compound & space group & method & remark & polycrystalline longitudinal sound velocity [km/s] & polycrystalline shear wave velocity [km/s] & elastic Debye temperature θD [K] \\
\hline
Hf₂Co₆B & Fm-3m & MACE-MPA-0 (machine-learned potential) & - & 5.098 & 2.667 & 387.9 \\
Mg₄Co₈Al₃Si & Pm-3m & SevenNet-l3i5 (machine-learned potential) & - & 6.433 & 3.377 & 489.2 \\
nickel digermanide & Fm-3m & PET-OMat-S (machine-learned potential) & - & 4.408 & 1.832 & 246.8 \\
MnCoAl₄O₈ & F-43m & PET-OMat-S (machine-learned potential) & not the ground state & 8.182 & 4.126 & 639.5 \\
Pt₇In & Fm-3m & MACE-MPA-0 (machine-learned potential) & - & 3.920 & 1.669 & 222.5 \\
C15 TiCo2 & Fd-3m & EAM (force field) & - & 5.960 & 3.108 & 439.1 \\
rock-salt YAs & Fm-3m & PET-MAD-S 1.6 (machine-learned potential) & - & 5.138 & 3.090 & 349.6 \\
Mg₂SiSe₄ & Fd-3m & DFT (LDA) & - & 4.996 & 2.652 & 316.6 \\